DFT results

compound; system; functional; remark; computed doping-induced change in the separation of the host-like conduction and valence band edges [eV]
H-substituted SnO₂ (P42/mnm, O-site dopant fraction x = 2.08%, N_H = 1.1×10²¹ cm⁻³); non-SOC calculation, ordered array of neutral impurities, host at its undoped r2SCAN lattice constants; HSE06 on r2SCAN geometries; this method missed its lab check; 0.170
SnO2 (P42/mnm) with Ti on 3.12% of the Sn sites (8.6×10²⁰ cm⁻³); periodic array of neutral dopants, at the undoped r2SCAN lattice, no spin-orbit coupling; HSE06 on r2SCAN geometries; this method missed its lab check; 0.073
Fd-3m Si with [C_Si] = 1.5×10²¹ cm⁻³ (3.12% of lattice sites); non-SOC calculation, ordered array of neutral impurities, host at its undoped r2SCAN lattice constants; HSE06 on r2SCAN geometries; this method missed its lab check; 0.018
2H-MoSe2 (P63/mmc) with Re on 12.5% of the Mo sites (2.0×10²¹ cm⁻³); bulk layered crystal, periodic array of neutral dopants, at the undoped r2SCAN+rVV10 lattice, no spin-orbit coupling; r2SCAN on r2SCAN+rVV10 geometries; the same calculation in HSE06 missed its lab check; -0.005
2H-MoSe2 (P63/mmc) with Cl on 2.08% of the Se sites (6.7×10²⁰ cm⁻³); bulk layered crystal, periodic array of neutral dopants, at the undoped r2SCAN+rVV10 lattice, no spin-orbit coupling; r2SCAN on r2SCAN+rVV10 geometries; the same calculation in HSE06 missed its lab check; -0.028
MoSe₂ (2H polytype, P63/mmc) containing 6.7×10²⁰ Nb atoms per cm³ on 4.17% of its Mo lattice sites; layered bulk, neutral dopants in a periodic supercell, undoped r2SCAN+rVV10 lattice parameters, without SOC; r2SCAN on r2SCAN+rVV10 geometries; the same calculation in HSE06 missed its lab check; -0.031
Al-doped InGaZnO₄ (R3m, 25% of In sites substituted, 3.1×10²¹ cm⁻³); layered Ga/Zn ordering, periodically repeated neutral impurities, r2SCAN lattice of the pure host crystal, spin-orbit coupling not included; TASK on r2SCAN geometries; the same calculation in HSE06 missed its lab check; 0.054
4H-SiC (P63mc) with Sn on 1.56% of the Si sites (7.6×10²⁰ cm⁻³); periodic array of neutral dopants, site beside 4 C (hexagonal), at the undoped r2SCAN lattice, site symmetry 3m, no spin-orbit coupling; r2SCAN; "the same calculation in HSE06 missed its lab check; another form is close in energy, and other methods may prefer it"; -0.003
tantalum-doped 2H-MoTe₂ (P63/mmc) at a doping concentration of 1.6×10²¹ cm⁻³ (12.5% of Mo sites); layered bulk, neutral dopants in a periodic supercell, undoped r2SCAN+rVV10 lattice parameters, without SOC; LAK on r2SCAN+rVV10 geometries; the same calculation in HSE06 missed its lab check; -0.052
phosphorus-doped 2H-WSe₂ (P63/mmc) at a doping concentration of 2.0×10²¹ cm⁻³ (6.25% of Se sites); layered bulk, neutral dopants in a periodic supercell, undoped r2SCAN+rVV10 lattice parameters, without SOC; LAK on r2SCAN+rVV10 geometries; the same calculation in HSE06 missed its lab check; -0.276
Si (Fd-3m) with Pb on 1.56% of the Si sites (7.7×10²⁰ cm⁻³); periodic array of neutral dopants, at the undoped r2SCAN lattice, no spin-orbit coupling; TASK on r2SCAN geometries; the same calculation in HSE06 missed its lab check; -0.082
Hf-substituted SnO₂ (P42/mnm, Sn-site dopant fraction x = 6.25%, N_Hf = 1.7×10²¹ cm⁻³); non-SOC calculation, ordered array of neutral impurities, host at its undoped r2SCAN lattice constants; HSE06 on r2SCAN geometries; this method missed its lab check; 0.234
diamond-structure Si (Fd-3m) in which B replaces 1.56% of the atoms (N_B = 7.7×10²⁰ cm⁻³); non-SOC calculation, ordered array of neutral impurities, host at its undoped r2SCAN lattice constants; r2SCAN; the same calculation in HSE06 missed its lab check; -0.013
3C-SiC crystal (F-43m) with 1.5×10²¹ gallium atoms per cubic centimeter incorporated on 3.12% of its silicon sites; non-SOC calculation, ordered array of neutral impurities, host at its undoped r2SCAN lattice constants; TASK on r2SCAN geometries; the same calculation in HSE06 missed its lab check; -0.022
InGaZnO4 (R3m) with Zr on 11.1% of the Zn sites (1.4×10²¹ cm⁻³); crystal with Ga and Zn in separate layers, periodic array of neutral dopants, at the undoped r2SCAN lattice, no spin-orbit coupling; r2SCAN; the same calculation in HSE06 missed its lab check; 0.149
As-site-doped GaAs (F-43m) with 8.1×10²⁰ Se atoms per cm³ (3.7% of that sublattice); non-SOC calculation, ordered array of neutral impurities, host at its undoped r2SCAN lattice constants; TASK on r2SCAN geometries; the same calculation in HSE06 missed its lab check; -0.073
Si-site-doped SiGe (F-43m) with 3.7×10²⁰ Sn atoms per cm³ (1.56% of that sublattice); chemically ordered alloy, periodic neutral impurities, r2SCAN lattice of the undoped host, spin-orbit coupling neglected; TASK on r2SCAN geometries; the same calculation in HSE06 missed its lab check; -0.019
Fd-3m Si with [Sn_Si] = 1.5×10²¹ cm⁻³ (3.12% of lattice sites); non-SOC calculation, ordered array of neutral impurities, host at its undoped r2SCAN lattice constants; HSE06 on r2SCAN geometries; this method missed its lab check; -0.070
Ga-doped Si₃Ge (P-4m2, 1.5×10²¹ cm⁻³, 4.17% of Si sites substituted); ordered alloy, periodic array of neutral dopants, site beside 2 Si and 2 Ge, at the undoped r2SCAN lattice, site symmetry mm2, no spin-orbit coupling; LAK on r2SCAN geometries; "the same calculation in HSE06 missed its lab check; another form is close in energy, and other methods may prefer it"; -0.108
Si₃Ge (P-4m2 phase) in which phosphorus substitutes for 6.25% of the germanium (7.5×10²⁰ P atoms per cubic centimeter); chemically ordered alloy, periodic neutral impurities, r2SCAN lattice of the undoped host, spin-orbit coupling neglected; LAK on r2SCAN geometries; the same calculation in HSE06 missed its lab check; -0.011
Sn-substituted ZnO (P63mc, Zn-site dopant fraction 1.39%, dopant density 5.9×10²⁰ cm⁻³); non-SOC calculation, ordered array of neutral impurities, host at its undoped r2SCAN lattice constants; r2SCAN; "not checked against measurements; its carriers just fill a band of the ordered array, and might be free in a random alloy"; -0.233
SnO2 (P42/mnm) with H on 3.12% of the O sites (1.7×10²¹ cm⁻³); periodic array of neutral dopants, at the undoped r2SCAN lattice, no spin-orbit coupling; HSE06 on r2SCAN geometries; this method missed its lab check; 0.282
Lu-doped InGaZnO₄ (R3m, 11.1% of In sites substituted, 1.4×10²¹ cm⁻³); layered Ga/Zn ordering, periodically repeated neutral impurities, r2SCAN lattice of the pure host crystal, spin-orbit coupling not included; TASK on r2SCAN geometries; the same calculation in HSE06 missed its lab check; 0.131
3C-SiC crystal (F-43m) with 1.8×10²¹ nitrogen atoms per cubic centimeter incorporated on 3.7% of its carbon sites; non-SOC calculation, ordered array of neutral impurities, host at its undoped r2SCAN lattice constants; LAK on r2SCAN geometries; the same calculation in HSE06 missed its lab check; -0.048